Computed values

crystal & symmetry & functional & result \\
\hline
hexagonal SnAuV4C2 & P-6m2, #187 & r2SCAN meta-GGA & plasma frequency 2.52 eV; rms Fermi velocity 2.28 ×10⁵ m/s; resistivity times mean free path 19.4 ×10⁻¹⁶ Ω m²; lowest plasma frequency 1.72 eV; highest plasma frequency 2.83 eV; resistivity times mean free path along best axis 15.4 ×10⁻¹⁶ Ω m² \\
tetragonal AlGa4Cu3Y2 & P-4m2, #115 & r2SCAN meta-GGA & plasma frequency 5.29 eV; rms Fermi velocity 7.40 ×10⁵ m/s; resistivity times mean free path 13.8 ×10⁻¹⁶ Ω m²; lowest plasma frequency 4.49 eV; highest plasma frequency 5.65 eV; resistivity times mean free path along best axis 12.3 ×10⁻¹⁶ Ω m² \\
cubic Ga3Ba12O4 & Im-3, #204 & r2SCAN+rVV10 & plasma frequency 1.69 eV; rms Fermi velocity 2.96 ×10⁵ m/s; resistivity times mean free path 54.4 ×10⁻¹⁶ Ω m² \\
La6AuZn2 & Fmmm & r2SCAN meta-GGA & plasma frequency 3.07 eV; rms Fermi velocity 3.57 ×10⁵ m/s; resistivity times mean free path 20.8 ×10⁻¹⁶ Ω m²; lowest plasma frequency 2.56 eV; highest plasma frequency 3.34 eV; resistivity times mean free path along best axis 16.7 ×10⁻¹⁶ Ω m² \\
cubic AgBa & Pm-3m, #221 & r2SCAN meta-GGA & plasma frequency 4.93 eV; rms Fermi velocity 5.80 ×10⁵ m/s; resistivity times mean free path 12.2 ×10⁻¹⁶ Ω m² \\
Gd2MgGe2 & P4/mbm & r2SCAN meta-GGA & plasma frequency 2.05 eV; rms Fermi velocity 4.31 ×10⁵ m/s; resistivity times mean free path 52.1 ×10⁻¹⁶ Ω m²; lowest plasma frequency 1.61 eV; highest plasma frequency 2.73 eV; resistivity times mean free path along best axis 28.8 ×10⁻¹⁶ Ω m² \\
tetragonal Cu5Pt2Rh & I4/mmm, #139 & r2SCAN meta-GGA & plasma frequency 5.36 eV; rms Fermi velocity 4.13 ×10⁵ m/s; resistivity times mean free path 8.11 ×10⁻¹⁶ Ω m²; lowest plasma frequency 5.35 eV; highest plasma frequency 5.38 eV; resistivity times mean free path along best axis 8.08 ×10⁻¹⁶ Ω m² \\
hexagonal Ga2Cu3Sc & P63/mmc, #194 & r2SCAN meta-GGA & plasma frequency 4.84 eV; rms Fermi velocity 6.56 ×10⁵ m/s; resistivity times mean free path 14.4 ×10⁻¹⁶ Ω m²; lowest plasma frequency 2.89 eV; highest plasma frequency 5.57 eV; resistivity times mean free path along best axis 10.9 ×10⁻¹⁶ Ω m² \\
Hf2SnP & P63/mmc & r2SCAN meta-GGA & plasma frequency 4.21 eV; rms Fermi velocity 4.32 ×10⁵ m/s; resistivity times mean free path 13.3 ×10⁻¹⁶ Ω m²; lowest plasma frequency 3.84 eV; highest plasma frequency 4.38 eV; resistivity times mean free path along best axis 12.1 ×10⁻¹⁶ Ω m² \\
Sc6MnGa2 & P-62m & r2SCAN meta-GGA & plasma frequency 2.69 eV; rms Fermi velocity 3.14 ×10⁵ m/s; resistivity times mean free path 24.2 ×10⁻¹⁶ Ω m²; lowest plasma frequency 1.09 eV; highest plasma frequency 4.39 eV; resistivity times mean free path along best axis 9.70 ×10⁻¹⁶ Ω m² \\
L21 InAg2Sc & - & r2SCAN meta-GGA & plasma frequency 4.74 eV; rms Fermi velocity 6.48 ×10⁵ m/s; resistivity times mean free path 15.2 ×10⁻¹⁶ Ω m² \\
tetragonal IrMnYGe2 & I-4m2, #119 & r2SCAN meta-GGA & plasma frequency 2.41 eV; rms Fermi velocity 3.40 ×10⁵ m/s; resistivity times mean free path 31.3 ×10⁻¹⁶ Ω m² \\